Relaxed structures from a DFT study of interstitial H in amorphous In-Sn-Zn oxide (In:Sn:Zn = 4:1:1)

They can include metastable forms and reference structures, such as a clean host or a free molecule. Learned potentials proposed many of the starting structures, and made any amorphous part.

A periodic cell (HIn40O90Sn10Zn10, charge +1), relaxed in r2SCAN:
151
Lattice="12.619 0 0 0 12.619 0 0 0 12.619" pbc="T T T"
O 9.635 7.561 0.07
O 0.398 9.366 0.11
In 11.68 4.877 0.206
O 12.165 2.785 0.253
Zn 2.487 1.008 0.38
O 9.517 0.683 0.548
O 7.87 10.025 0.486
O 3.952 5.859 0.656
O 3.515 9.911 0.923
In 12.616 11.261 0.872
In 2.68 4.313 1.013
O 6.946 5.143 0.965
O 11.896 6.812 1.026
H 4.859 2.538 1.133
In 4.067 7.931 1.057
O 9.889 4.443 1.209
O 4.006 0.633 1.516
O 7.069 2.281 1.679
O 4.528 3.266 1.691
O 10.623 10.919 1.667
O 12.057 0.532 1.902
O 1.954 2.383 1.872
Zn 9.921 7.347 1.951
Sn 12.603 2.403 2.245
Sn 10.074 0.104 2.433
In 3.669 11.336 2.35
Sn 6.293 4.127 2.511
In 7.601 10.225 2.552
O 1.26 11.026 2.607
O 2.046 5.231 2.806
In 0.386 6.706 2.782
O 2.226 7.829 2.807
O 8.099 12.316 2.804
O 12.061 4.188 2.868
O 5.591 10.746 2.926
O 4.941 7.859 2.955
O 9.367 8.984 3.014
Sn 3.664 1.797 3.157
O 9.674 1.907 3.335
In 9.857 4.217 3.311
O 12.268 8.621 3.349
O 9.612 6.266 3.463
Sn 7.433 1.519 3.557
O 2.97 0.091 3.916
O 7.737 3.71 3.869
O 5.065 4.942 3.867
Sn 1.452 9.35 3.901
O 5.5 2.011 3.963
In 3.633 6.543 3.95
In 10.864 9.982 4.081
In 0.677 12.422 4.117
O 0.17 1.82 4.189
O 7.189 9.099 4.335
O 3.272 10.134 4.285
O 10.686 12.124 4.293
Sn 5.229 9.347 4.369
In 1.201 4.385 4.519
O 2.846 2.893 4.616
O 12.534 6.105 4.738
In 8.687 7.702 4.677
O 0.141 10.571 5.078
In 9.992 1.364 5.433
O 7.888 1.109 5.486
O 9.918 3.643 5.493
In 4.415 3.864 5.609
O 4.642 7.768 5.643
O 2.848 5.481 5.656
O 7.598 6.332 5.743
O 1.593 8.317 5.684
O 10.354 8.588 5.773
In 3.529 11.805 5.798
O 5.289 10.678 5.95
O 1.498 0.015 6.126
Zn 0.768 1.878 6.145
In 7.931 4.354 6.17
In 12.274 7.622 6.184
O 0.516 3.833 6.381
O 6.171 3.38 6.629
O 4.366 0.906 6.707
O 11.501 1.216 6.769
In 11.161 4.386 7.01
In 6.302 7.402 7.017
In 3.186 8.441 7.073
In 0.57 10.966 7.144
O 7.693 8.956 7.218
In 6.43 1.319 7.251
O 2.688 10.52 7.386
Zn 6.351 10.308 7.529
In 1.73 5.22 7.566
O 3.522 3.814 7.667
O 12.159 6.091 7.705
In 9.694 9.027 7.841
O 12.192 9.183 7.788
O 9.11 4.609 8
Sn 3.289 1.769 8.142
O 1.338 2 8.112
O 8.25 1.703 8.205
O 6.534 5.752 8.247
O 4.967 8.65 8.233
O 2.104 7.251 8.467
O 9.971 10.963 8.485
O 6.635 11.963 8.538
Sn 12.047 1.407 8.693
O 11.416 3.316 8.805
O 12.607 12.073 8.854
O 5.123 2.189 8.96
In 5.162 4.439 9.031
O 9.726 7.334 8.985
In 8.7 12.457 9.027
Zn 8.244 6.144 9.105
Zn 3.276 11.035 9.145
Zn 0.753 8.588 9.217
In 9.359 3.062 9.412
Zn 11.237 6.25 9.547
O 1.687 4.709 9.583
O 3.132 0.412 9.68
O 10.328 1.096 9.822
Zn 11.36 10.924 9.917
O 1.537 10.253 9.974
O 4.383 6.133 10.172
In 4.947 8.331 10.335
O 6.927 9.315 10.317
Zn 1.301 12.394 10.406
O 0.254 1.518 10.602
O 0.005 7.324 10.589
O 4.347 10.444 10.607
In 2.233 6.386 10.655
In 6.287 11.29 10.713
In 1.143 3.303 10.921
In 4.646 1.887 10.974
O 5.608 3.759 11.039
O 10.595 5.068 11.025
O 7.619 6.167 11.017
O 10.495 9.539 11.046
O 8.243 12.123 11.066
O 8.682 2.887 11.386
O 3.05 8.029 11.556
O 11.467 11.896 11.729
O 5.887 0.51 11.772
In 11.043 1.321 11.829
O 2.895 2.6 11.9
In 7.802 8.245 11.866
In 2.357 9.977 11.866
In 5.597 5.642 11.966
Sn 11.553 8.181 12.084
In 8.691 4.865 12.235
O 1.189 4.967 12.256
O 5.755 7.777 12.318
In 9.555 11.012 12.344
O 1.667 12.054 12.331
In 7.664 1.368 12.439

A periodic cell (HIn40O90Sn10Zn10, charge +1), relaxed in HSE06:
151
Lattice="12.619 0 0 0 12.619 0 0 0 12.619" pbc="T T T"
O 9.657 7.608 0.093
O 0.395 9.371 0.124
In 11.676 4.871 0.186
O 12.132 2.781 0.286
Zn 2.49 1.002 0.376
O 9.526 0.692 0.543
O 7.896 10.003 0.515
O 3.908 5.873 0.611
O 3.502 9.896 0.928
In 12.614 11.259 0.887
In 2.656 4.329 1.026
O 6.912 5.096 0.964
O 11.923 6.798 1.018
In 4.078 7.93 1.046
H 4.812 2.558 1.093
O 9.896 4.481 1.217
O 3.993 0.62 1.527
O 10.619 10.929 1.641
O 7.076 2.268 1.669
O 4.502 3.272 1.671
O 12.036 0.526 1.897
O 1.943 2.384 1.865
Zn 9.919 7.376 1.971
Sn 12.598 2.379 2.256
In 3.692 11.323 2.349
Sn 10.066 0.089 2.431
Sn 6.277 4.084 2.516
In 7.614 10.227 2.568
O 1.291 11.035 2.61
O 2.015 5.248 2.794
In 0.383 6.753 2.784
O 8.085 12.325 2.782
O 12.046 4.124 2.94
O 2.214 7.837 2.851
O 5.596 10.713 2.918
O 4.907 7.852 2.953
Sn 3.673 1.802 3.143
O 9.383 9.013 3.06
O 9.671 1.89 3.34
In 9.854 4.228 3.312
O 12.275 8.67 3.354
Sn 7.455 1.526 3.545
O 9.61 6.276 3.472
O 7.748 3.711 3.843
O 5.056 4.941 3.848
O 3.036 0.091 3.933
O 5.521 2.056 3.897
In 3.623 6.539 3.948
Sn 1.455 9.364 3.922
In 10.871 9.995 4.134
In 0.803 12.421 4.129
O 0.199 1.757 4.181
O 7.173 9.051 4.301
O 3.277 10.137 4.29
O 10.585 12.095 4.302
Sn 5.226 9.328 4.36
In 1.186 4.41 4.508
O 2.857 2.913 4.578
O 12.553 6.146 4.726
In 8.695 7.703 4.689
O 0.156 10.621 5.079
In 9.981 1.338 5.424
O 7.88 1.118 5.474
O 9.903 3.647 5.501
In 4.408 3.878 5.591
O 2.839 5.482 5.645
O 4.64 7.769 5.646
O 1.579 8.358 5.709
O 7.617 6.338 5.766
O 10.363 8.584 5.796
In 3.568 11.794 5.813
O 5.307 10.661 5.929
Zn 0.739 1.877 6.144
O 1.55 0.019 6.152
In 7.933 4.362 6.171
In 12.282 7.622 6.206
O 0.505 3.845 6.361
O 6.173 3.382 6.583
O 4.389 0.899 6.715
O 11.479 1.241 6.775
In 11.146 4.368 7.017
In 6.3 7.402 7.018
In 3.191 8.437 7.077
In 0.609 10.966 7.148
O 7.689 8.949 7.207
In 6.436 1.348 7.254
O 2.716 10.512 7.391
Zn 6.359 10.311 7.518
O 3.521 3.813 7.645
In 1.719 5.208 7.558
O 12.146 6.074 7.692
In 9.672 9.023 7.846
O 12.221 9.2 7.788
O 9.088 4.582 8.015
Sn 3.284 1.766 8.118
O 1.336 2.014 8.106
O 8.242 1.673 8.225
O 6.513 5.756 8.247
O 4.967 8.634 8.236
O 2.102 7.238 8.448
O 9.95 10.947 8.496
O 6.645 11.947 8.555
Sn 12.044 1.411 8.696
O 11.395 3.304 8.798
O 12.606 12.086 8.837
O 5.104 2.209 8.94
In 5.128 4.467 9.025
O 9.71 7.327 8.963
In 8.7 12.445 9.048
Zn 8.231 6.126 9.124
Zn 0.765 8.588 9.224
Zn 3.281 11.043 9.16
In 9.347 3.039 9.415
O 3.124 0.419 9.646
O 1.715 4.715 9.576
Zn 11.22 6.263 9.555
O 10.335 1.098 9.841
Zn 11.361 10.924 9.907
O 1.543 10.265 9.984
O 4.387 6.158 10.171
In 4.953 8.342 10.341
O 6.924 9.306 10.357
Zn 1.298 12.4 10.407
O 0.257 1.542 10.597
In 2.255 6.39 10.642
O 12.617 7.329 10.597
O 4.364 10.446 10.612
In 6.293 11.288 10.703
In 4.67 1.9 10.947
In 1.193 3.296 10.9
O 5.563 3.789 11.007
O 10.577 5.074 11.038
O 7.628 6.17 11.053
O 10.522 9.539 11.056
O 8.249 12.095 11.077
O 8.614 2.9 11.363
O 3.043 8.043 11.531
O 5.909 0.529 11.737
O 11.479 11.888 11.729
In 11.076 1.296 11.846
O 2.915 2.567 11.875
In 7.797 8.237 11.898
In 2.346 9.975 11.876
In 5.588 5.64 11.97
Sn 11.564 8.184 12.095
In 8.675 4.838 12.249
O 1.184 4.928 12.241
O 5.751 7.764 12.325
In 9.565 10.992 12.343
O 1.658 12.047 12.334
In 7.677 1.356 12.445

A periodic cell (HIn40O90Sn10Zn10, charge +1), relaxed in r2SCAN:
151
Lattice="12.619 0 0 0 12.619 0 0 0 12.619" pbc="T T T"
O 9.632 7.571 0.057
O 0.402 9.36 0.078
O 12.171 2.779 0.208
Zn 2.484 0.999 0.309
In 11.714 4.887 0.272
O 9.538 0.683 0.529
O 7.861 10.038 0.474
O 4.078 5.849 0.76
In 0.005 11.26 0.821
O 7.008 5.195 0.947
O 3.543 9.908 0.878
O 11.884 6.843 1.048
In 4.078 7.935 1.039
In 2.804 4.282 1.075
O 9.88 4.414 1.183
O 3.938 0.533 1.445
O 10.655 10.904 1.632
O 7.118 2.312 1.663
O 1.947 2.367 1.825
O 12.114 0.525 1.912
O 4.507 3.268 1.939
Zn 9.928 7.381 1.944
Sn 12.615 2.421 2.208
In 3.574 11.304 2.332
Sn 10.134 0.091 2.394
Sn 6.227 4.19 2.43
In 7.576 10.252 2.532
O 1.235 10.985 2.585
O 12.067 4.234 2.749
O 2.08 5.229 2.84
In 0.401 6.665 2.792
O 2.226 7.826 2.798
O 8.176 12.305 2.779
O 4.942 7.949 2.943
Sn 3.676 1.776 3.033
O 9.36 9.008 3.006
O 5.572 10.914 3.004
O 9.738 1.925 3.282
In 9.852 4.239 3.27
O 9.556 6.273 3.428
O 12.252 8.56 3.406
Sn 7.569 1.541 3.486
H 5.576 0.083 3.624
O 5.568 1.058 3.828
O 7.631 3.656 3.841
O 2.902 0.118 3.879
In 3.667 6.566 3.929
Sn 1.435 9.333 3.9
O 5.178 5.042 3.969
In 10.868 9.978 4.075
In 0.648 12.437 4.079
O 0.206 1.892 4.165
O 7.172 9.142 4.307
O 3.247 10.149 4.281
O 10.756 12.146 4.26
Sn 5.214 9.407 4.379
In 1.255 4.345 4.525
O 2.987 2.867 4.595
O 12.515 6.037 4.737
In 8.657 7.719 4.654
O 0.137 10.563 5.059
O 7.956 1.138 5.436
In 10.037 1.382 5.399
O 9.905 3.668 5.426
O 4.636 7.797 5.625
In 4.372 3.987 5.675
O 2.83 5.515 5.675
O 7.611 6.332 5.739
O 1.584 8.291 5.672
O 10.333 8.579 5.754
In 3.488 11.841 5.778
O 5.265 10.718 5.96
O 1.463 0.003 6.096
Zn 0.798 1.868 6.133
In 7.886 4.331 6.114
In 12.256 7.603 6.14
O 0.531 3.823 6.377
O 6.148 3.279 6.49
O 11.525 1.232 6.739
O 4.342 0.891 6.756
In 11.151 4.396 6.953
In 6.285 7.383 6.994
In 3.167 8.431 7.066
In 0.555 10.953 7.127
In 6.407 1.277 7.226
O 7.675 8.941 7.192
O 2.673 10.511 7.358
Zn 6.327 10.285 7.531
In 1.694 5.216 7.6
O 3.513 3.842 7.717
O 12.147 6.085 7.686
In 9.683 9.001 7.822
O 12.182 9.161 7.757
O 9.072 4.578 7.941
O 1.35 1.996 8.087
O 8.209 1.667 8.181
Sn 3.297 1.774 8.204
O 6.502 5.694 8.186
O 4.959 8.62 8.221
O 2.105 7.235 8.473
O 9.969 10.938 8.452
O 6.624 11.947 8.519
Sn 12.062 1.428 8.665
O 11.377 3.324 8.752
O 12.598 12.078 8.827
O 5.112 2.211 9.021
Zn 8.227 6.112 9.046
O 9.717 7.297 8.952
In 8.695 12.425 8.996
In 5.14 4.448 9.084
Zn 3.261 11.039 9.117
Zn 0.74 8.575 9.191
In 9.328 3.024 9.339
Zn 11.243 6.233 9.539
O 1.609 4.708 9.621
O 3.108 0.377 9.677
O 10.326 1.079 9.75
O 1.53 10.229 9.942
Zn 11.351 10.931 9.895
O 4.37 6.12 10.207
In 4.943 8.333 10.325
O 6.93 9.326 10.286
Zn 1.282 12.394 10.373
O 0.245 1.54 10.572
O 0.011 7.321 10.578
O 4.343 10.431 10.576
In 2.201 6.379 10.678
In 6.281 11.297 10.698
In 1.12 3.318 11.01
O 7.642 6.173 10.97
O 10.494 9.537 11.029
O 8.257 12.115 11.038
In 4.712 1.956 11.083
O 5.713 3.789 11.064
O 10.661 5.11 11.068
O 8.772 2.863 11.36
O 3.054 8.005 11.575
O 11.454 11.918 11.696
O 5.928 0.507 11.759
In 11.001 1.353 11.761
In 7.822 8.26 11.827
In 2.361 9.967 11.831
O 2.918 2.625 11.89
In 5.644 5.674 11.97
Sn 11.551 8.174 12.068
In 8.738 4.877 12.183
O 1.256 4.981 12.345
O 5.774 7.802 12.292
In 9.556 11.016 12.323
O 1.654 12.037 12.283
In 7.68 1.389 12.444

A periodic cell (HIn40O90Sn10Zn10, charge +1), relaxed in HSE06:
151
Lattice="12.619 0 0 0 12.619 0 0 0 12.619" pbc="T T T"
O 9.651 7.616 0.079
O 0.397 9.357 0.087
O 12.167 2.784 0.218
In 11.716 4.884 0.247
Zn 2.501 0.982 0.305
O 9.551 0.702 0.513
O 7.886 10.019 0.502
O 4.046 5.858 0.72
In 0.006 11.249 0.835
O 6.982 5.164 0.942
O 3.511 9.89 0.895
O 11.906 6.826 1.038
In 4.088 7.935 1.032
In 2.797 4.292 1.092
O 9.896 4.446 1.19
O 3.931 0.518 1.465
O 10.646 10.916 1.595
O 7.118 2.3 1.665
O 1.946 2.367 1.823
O 12.085 0.533 1.861
O 4.499 3.265 1.935
Zn 9.931 7.408 1.963
Sn 0.001 2.398 2.212
In 3.595 11.29 2.34
Sn 10.131 0.084 2.378
Sn 6.224 4.165 2.429
In 7.592 10.257 2.546
O 1.245 10.998 2.598
O 12.065 4.173 2.82
O 2.062 5.248 2.827
In 0.408 6.717 2.781
O 2.223 7.834 2.84
O 8.174 12.314 2.762
O 4.916 7.937 2.943
Sn 3.671 1.775 3.029
O 9.375 9.034 3.049
O 5.58 10.882 2.996
O 9.738 1.914 3.278
In 9.864 4.249 3.272
O 9.545 6.278 3.43
O 12.262 8.615 3.379
Sn 7.585 1.546 3.485
H 5.577 0.118 3.631
O 5.579 1.087 3.813
O 7.633 3.654 3.824
O 2.945 0.112 3.896
In 3.666 6.56 3.933
Sn 1.439 9.344 3.92
O 5.166 5.026 3.951
In 10.877 9.983 4.12
In 0.718 12.42 4.099
O 0.205 1.812 4.151
O 10.716 12.124 4.243
O 7.159 9.099 4.276
O 3.252 10.148 4.281
Sn 5.213 9.391 4.369
In 1.235 4.393 4.513
O 2.978 2.879 4.568
O 12.53 6.094 4.713
In 8.662 7.716 4.663
O 0.147 10.584 5.074
O 7.971 1.151 5.428
In 10.046 1.364 5.374
O 9.897 3.679 5.426
O 4.636 7.798 5.629
In 4.361 3.978 5.656
O 2.828 5.51 5.663
O 1.573 8.319 5.691
O 7.62 6.335 5.755
O 10.342 8.571 5.771
In 3.513 11.834 5.79
O 5.273 10.705 5.938
O 1.496 0 6.116
Zn 0.777 1.872 6.119
In 7.888 4.337 6.109
In 12.265 7.602 6.168
O 0.514 3.84 6.347
O 6.147 3.291 6.472
O 11.504 1.263 6.744
O 4.358 0.887 6.769
In 11.133 4.374 6.966
In 6.283 7.387 6.993
In 3.17 8.422 7.068
In 0.59 10.948 7.137
In 6.404 1.31 7.25
O 7.667 8.939 7.182
O 2.694 10.497 7.358
Zn 6.33 10.294 7.515
In 1.684 5.197 7.598
O 3.508 3.838 7.697
O 12.136 6.064 7.673
In 9.66 8.998 7.821
O 12.204 9.172 7.762
O 9.049 4.549 7.952
O 1.342 2.016 8.072
O 8.193 1.643 8.214
Sn 3.283 1.767 8.19
O 6.481 5.715 8.197
O 4.955 8.611 8.224
O 2.1 7.216 8.452
O 9.943 10.924 8.458
O 6.63 11.938 8.534
Sn 12.059 1.432 8.666
O 11.357 3.312 8.751
O 12.588 12.088 8.81
O 9.705 7.291 8.922
O 5.078 2.229 9.016
In 8.695 12.418 9.018
In 5.104 4.48 9.068
Zn 8.216 6.098 9.062
Zn 3.266 11.034 9.127
Zn 0.752 8.567 9.197
In 9.317 3.006 9.352
Zn 11.228 6.247 9.543
O 3.08 0.364 9.629
O 1.634 4.707 9.622
O 10.334 1.086 9.779
Zn 11.348 10.921 9.877
O 1.534 10.232 9.95
O 4.369 6.149 10.201
In 4.948 8.347 10.329
O 6.924 9.323 10.325
Zn 1.276 12.387 10.37
O 0.258 1.556 10.562
O 0.003 7.321 10.587
O 4.356 10.434 10.585
In 2.22 6.378 10.669
In 6.283 11.302 10.688
In 1.162 3.311 11.007
O 5.672 3.836 11.026
O 7.653 6.188 11.004
O 10.513 9.53 11.031
O 8.259 12.085 11.046
In 4.747 1.993 11.074
O 10.643 5.12 11.078
O 8.675 2.9 11.337
O 3.048 8.015 11.557
O 5.953 0.536 11.729
O 11.47 11.895 11.688
In 11.063 1.311 11.782
In 2.351 9.961 11.839
O 2.937 2.588 11.872
In 7.815 8.259 11.858
In 5.639 5.685 11.967
Sn 11.558 8.175 12.075
In 8.73 4.865 12.196
O 1.264 4.954 12.337
O 5.768 7.798 12.299
In 9.564 10.994 12.314
O 1.646 12.024 12.286
In 7.699 1.388 12.451

A periodic cell (HIn40O90Sn10Zn10, charge -1), relaxed in r2SCAN:
151
Lattice="12.619 0 0 0 12.619 0 0 0 12.619" pbc="T T T"
In 11.713 4.839 0.084
O 9.654 7.625 0.093
O 0.408 9.372 0.139
Zn 2.487 0.974 0.439
O 11.999 2.76 0.395
O 7.869 10.033 0.499
O 9.522 0.631 0.565
O 3.892 5.891 0.626
O 3.531 9.915 0.917
In 0.001 11.27 0.887
In 2.712 4.252 1.048
O 6.904 5.111 1.006
O 11.947 6.765 0.964
In 4.037 7.933 1.071
O 9.919 4.646 1.218
O 4.017 0.565 1.519
O 7.123 2.268 1.705
O 10.628 10.888 1.688
O 1.878 2.301 1.931
O 4.423 3.338 1.863
Zn 9.895 7.216 1.933
O 12.066 0.467 2.004
Sn 12.547 2.377 2.315
In 3.685 11.329 2.372
Sn 10.06 0.073 2.46
Sn 6.178 4.053 2.521
In 7.613 10.21 2.57
O 1.327 11.027 2.587
O 2.022 5.246 2.791
In 0.394 6.714 2.751
O 2.242 7.842 2.806
O 8.072 12.316 2.799
O 5.608 10.727 2.933
O 12.039 4.157 2.975
O 4.943 7.871 2.963
O 9.352 8.941 3.002
Sn 3.721 1.847 3.08
O 9.703 1.903 3.331
In 9.841 4.206 3.299
O 12.283 8.64 3.312
O 9.635 6.255 3.521
Sn 7.452 1.528 3.584
O 3.037 0.139 3.938
O 7.729 3.718 3.855
Sn 1.462 9.364 3.895
O 5.53 2.014 4.005
O 5.158 5.013 4.007
In 3.654 6.527 3.951
In 10.857 9.978 4.043
In 0.808 12.449 4.092
O 0.09 1.768 4.26
O 3.279 10.155 4.308
O 10.526 12.068 4.336
O 7.188 9.105 4.375
Sn 5.226 9.359 4.387
In 1.198 4.396 4.511
O 2.837 2.893 4.6
O 12.55 6.147 4.716
In 8.691 7.707 4.687
O 0.134 10.618 5.028
In 10.028 1.343 5.441
O 7.911 1.149 5.517
O 9.917 3.631 5.492
In 4.399 3.838 5.622
O 2.813 5.512 5.641
O 4.649 7.788 5.658
O 1.583 8.36 5.68
O 7.64 6.348 5.803
O 10.352 8.614 5.765
In 3.561 11.883 5.84
O 5.297 10.71 5.963
O 1.518 0.015 6.12
In 7.935 4.34 6.125
Zn 0.787 1.889 6.156
In 12.267 7.654 6.154
O 0.506 3.861 6.378
O 6.176 3.429 6.688
O 4.346 0.978 6.796
O 11.511 1.148 6.794
In 11.148 4.419 6.986
In 6.314 7.425 7.03
In 3.188 8.482 7.064
In 0.558 11.007 7.121
O 7.709 8.978 7.24
In 6.428 1.365 7.321
O 2.68 10.536 7.378
In 1.737 5.274 7.534
Zn 6.363 10.326 7.536
O 3.559 3.887 7.652
O 12.102 6.146 7.655
O 12.186 9.222 7.769
In 9.717 9.041 7.852
O 9.078 4.629 8.001
O 1.334 1.988 8.08
O 8.276 1.722 8.241
O 4.971 8.673 8.238
Sn 3.311 1.847 8.305
O 6.518 5.859 8.348
O 2.102 7.306 8.437
O 9.982 10.975 8.509
O 6.658 11.968 8.549
Sn 12.064 1.435 8.705
O 11.379 3.318 8.743
O 0.004 12.096 8.875
O 5.238 2.178 9.02
In 5.204 4.438 9.02
O 9.745 7.362 9.023
In 8.722 12.478 9.048
Zn 8.268 6.166 9.135
Zn 3.249 11.038 9.146
Zn 0.744 8.602 9.201
In 9.374 3.104 9.442
O 1.331 4.904 9.524
Zn 11.268 6.234 9.53
O 3.118 0.334 9.678
O 10.352 1.112 9.84
H 3.085 2.976 9.814
Zn 11.393 10.944 9.932
O 1.508 10.245 9.986
O 4.318 6.09 10.187
In 4.929 8.32 10.334
O 6.914 9.321 10.332
Zn 1.306 12.437 10.42
O 0.274 1.606 10.627
O 12.601 7.351 10.594
O 4.338 10.426 10.604
In 1.447 3.278 10.749
In 2.184 6.395 10.671
In 6.265 11.309 10.693
O 5.748 3.825 11.032
O 10.536 5.02 10.962
In 4.7 2.023 11.089
O 7.639 6.192 11.067
O 10.52 9.569 11.056
O 8.242 12.11 11.073
O 8.727 2.839 11.442
O 3.029 8.041 11.54
O 5.893 0.524 11.75
In 11.038 1.347 11.834
O 11.479 11.922 11.751
In 7.795 8.256 11.88
In 2.365 9.996 11.864
In 5.575 5.66 12.001
O 2.959 2.592 12.101
Sn 11.559 8.203 12.104
O 1.224 4.86 12.216
In 8.632 4.814 12.269
O 5.739 7.787 12.324
O 1.654 12.051 12.332
In 9.56 11.017 12.354
In 7.656 1.328 12.492

A periodic cell (HIn40O90Sn10Zn10, charge -1), relaxed in HSE06:
151
Lattice="12.619 0 0 0 12.619 0 0 0 12.619" pbc="T T T"
In 11.715 4.839 0.094
O 9.665 7.652 0.11
O 0.397 9.375 0.143
Zn 2.494 0.97 0.435
O 12.005 2.763 0.395
O 7.896 10.013 0.529
O 9.53 0.649 0.55
O 3.872 5.904 0.608
O 3.503 9.901 0.931
In 12.617 11.265 0.898
In 2.712 4.258 1.048
O 6.888 5.079 1.002
O 11.96 6.765 0.968
In 4.045 7.936 1.07
O 9.924 4.616 1.216
O 4.004 0.551 1.532
O 7.129 2.256 1.697
O 10.622 10.905 1.66
O 1.878 2.302 1.925
O 4.413 3.337 1.854
O 12.04 0.48 1.964
Zn 9.903 7.287 1.96
Sn 12.555 2.361 2.313
Sn 10.058 0.071 2.447
In 3.698 11.318 2.377
Sn 6.173 4.023 2.52
In 7.622 10.222 2.585
O 1.329 11.036 2.6
In 0.405 6.75 2.748
O 2.001 5.253 2.776
O 2.236 7.846 2.842
O 8.075 12.322 2.79
O 5.608 10.7 2.926
O 12.027 4.107 3.013
O 4.915 7.865 2.968
Sn 3.726 1.848 3.072
O 9.369 8.98 3.05
O 9.699 1.89 3.336
In 9.837 4.22 3.295
O 12.289 8.675 3.312
O 9.61 6.266 3.507
Sn 7.471 1.535 3.574
O 7.735 3.717 3.832
In 3.65 6.519 3.949
Sn 1.463 9.372 3.912
O 3.078 0.139 3.952
O 5.548 2.029 3.952
O 5.146 5.004 3.987
In 10.872 9.989 4.093
In 0.875 12.44 4.11
O 0.12 1.718 4.239
O 7.174 9.069 4.342
O 3.28 10.155 4.304
O 10.498 12.058 4.324
Sn 5.222 9.345 4.38
In 1.191 4.418 4.501
O 2.85 2.908 4.577
O 12.562 6.177 4.697
In 8.693 7.708 4.697
O 0.146 10.636 5.04
In 10.015 1.329 5.428
O 7.914 1.146 5.5
O 9.902 3.647 5.495
In 4.396 3.849 5.61
O 2.806 5.512 5.632
O 4.651 7.791 5.664
O 1.574 8.383 5.696
O 7.651 6.353 5.817
O 10.36 8.602 5.783
In 3.582 11.878 5.85
O 5.301 10.697 5.944
O 1.544 0.004 6.134
Zn 0.766 1.888 6.147
In 7.933 4.349 6.125
In 12.277 7.644 6.172
O 0.501 3.875 6.36
O 6.183 3.411 6.631
O 4.355 0.965 6.818
O 11.487 1.2 6.793
In 11.139 4.392 6.996
In 6.31 7.422 7.035
In 3.193 8.475 7.066
In 0.594 10.994 7.129
O 7.7 8.971 7.229
In 6.424 1.386 7.334
O 2.704 10.526 7.382
In 1.732 5.26 7.531
Zn 6.359 10.325 7.527
O 3.565 3.891 7.641
O 12.088 6.125 7.645
In 9.696 9.031 7.849
O 12.209 9.226 7.77
O 9.058 4.596 8.015
O 1.33 1.992 8.064
O 8.268 1.679 8.25
O 4.97 8.66 8.246
Sn 3.305 1.849 8.299
O 6.5 5.842 8.331
O 2.1 7.293 8.414
O 9.961 10.954 8.513
O 6.661 11.951 8.566
Sn 12.064 1.438 8.704
O 11.361 3.308 8.752
O 12.613 12.103 8.853
O 5.225 2.202 9.011
In 5.159 4.471 9.034
O 9.724 7.353 8.996
Zn 8.252 6.142 9.146
In 8.719 12.457 9.066
Zn 0.759 8.598 9.204
Zn 3.255 11.041 9.16
In 9.355 3.067 9.433
O 1.381 4.899 9.527
Zn 11.249 6.248 9.537
O 3.105 0.339 9.655
H 3.085 2.978 9.8
O 10.358 1.11 9.858
Zn 11.386 10.94 9.921
O 1.514 10.254 9.993
O 4.324 6.129 10.194
In 4.931 8.335 10.346
O 6.904 9.32 10.371
Zn 1.303 12.435 10.416
O 0.285 1.617 10.613
O 12.597 7.358 10.598
O 4.35 10.432 10.616
In 2.202 6.396 10.672
In 6.267 11.315 10.69
In 1.46 3.278 10.756
O 5.689 3.86 11.018
O 10.543 5.051 10.996
In 4.714 2.039 11.076
O 7.644 6.202 11.092
O 10.532 9.566 11.068
O 8.245 12.085 11.08
O 8.651 2.876 11.404
O 3.019 8.053 11.525
O 5.919 0.552 11.721
O 11.489 11.909 11.746
In 11.085 1.319 11.847
In 7.789 8.256 11.907
In 2.35 9.993 11.874
In 5.575 5.668 12.016
O 2.971 2.58 12.085
Sn 11.562 8.2 12.107
O 1.229 4.846 12.214
In 8.64 4.818 12.277
O 5.735 7.784 12.337
O 1.646 12.045 12.336
In 9.566 11.007 12.353
In 7.673 1.341 12.487
